Within DFT (PBEsol), SiTc2V (P4/mmm) is found to have an E_f of -0.5 eV per atom.

Within r2SCAN+rVV10, I3Li2Rb (Imm2) is found to have an E_f of -1.5 eV per atom.

ordered Mg0.75Cd0.25Te (P-43m) was studied in r2SCAN+rVV10, where its E_f equals -0.9 eV per atom.

Within DFT (PBEsol), Heusler AlCu2Hf (Fm-3m) is found to have an E_f of -0.3 eV per atom.

MoO5P (Cc) was studied in r2SCAN+U, where its E_f equals -2.2 eV per atom.

S2SnTa (P-6m2) was studied in DFT (r2SCAN), where its E_f equals -0.9 eV per atom.

Within HSE06+D3, P4Pd3S2 (P2_1/c) is found to have an E_f of -0.6 eV per atom.

Within DFT (r2SCAN), 6H-H3MgRb is found to have an E_f of -0.3 eV per atom.

Within DFT (r2SCAN), TlAlF6 (Fm-3m) is found to have an E_f of -2.9 eV per atom.

LiGeBS4 (I-4) was studied in DFT (r2SCAN), where its E_f equals -0.7 eV per atom.

Within DFT (r2SCAN), AsLa2Mo2O12Tl (C2/c) is found to have an E_f of -2.5 eV per atom.

Within DFT (r2SCAN), C2LuNi (Cm) is found to have an E_f of -0.4 eV per atom.

Ir4Si3 (R-3m) was studied in DFT (r2SCAN), where its E_f equals -0.6 eV per atom.

Within DFT (r2SCAN), HfNiSi (P-62m) is found to have an E_f of -0.8 eV per atom.

Mg2Ni3O5 (P2_1/m) was studied in r2SCAN+U, where its E_f equals -1.9 eV per atom.

Within DFT (r2SCAN), ordered CsCdIn0.5Al0.5Te3 (C2/c) is found to have an E_f of -0.8 eV per atom.

BiNb5O4 (P4/mmm) was studied in DFT (r2SCAN), where its E_f equals -1.6 eV per atom.

Within DFT (r2SCAN), Cd2Cu4Zn (R-3) is found to have an E_f of 0.0 eV per atom.

Within DFT (r2SCAN), CuNiSe4 (P21/c) is found to have an E_f of -0.2 eV per atom.

Within r2SCAN+rVV10, Ca2O8PdV2 (C2/m) is found to have an E_f of -2.6 eV per atom.

O4SnTi (Cmmm) was studied in DFT (r2SCAN), where its E_f equals -2.6 eV per atom.

Ag3Mg (Pmmn) was studied in DFT (r2SCAN), where its E_f equals -0.1 eV per atom.

Within r2SCAN+rVV10, Se5Zn4 (C2) is found to have an E_f of -0.7 eV per atom.

Within DFT (r2SCAN), AsO13Pb4SbSn2 (C2) is found to have an E_f of -1.5 eV per atom.

Within DFT (r2SCAN), CuCl2 (Pbca) is found to have an E_f of -0.7 eV per atom. Experimentally, CuCl2 (C2/m) has a formation enthalpy of -220.1 kJ/mol (298 K).

Within DFT (r2SCAN), C4PaTh3 (Fmm2) is found to have an E_f of -0.4 eV per atom.

K3S4Ta (R3m) was studied in r2SCAN+rVV10, where its E_f equals -1.5 eV per atom.

AuIn2Ir8Sn7Ta9 (I-4m2) was studied in DFT (r2SCAN), where its E_f equals -0.5 eV per atom.

Within DFT (r2SCAN), ordered Ge0.2Si0.8C (Imm2) is found to have an E_f of -0.2 eV per atom.

Within DFT (r2SCAN), B2Dy3Er3Pb2 (Pmmm) is found to have an E_f of -0.6 eV per atom.

Within r2SCAN+rVV10, Cs2IIn2Sb2 (I4/mmm) is found to have an E_f of -0.8 eV per atom.

Within DFT (r2SCAN), ZnGaTiN3 (P21) is found to have an E_f of -0.9 eV per atom.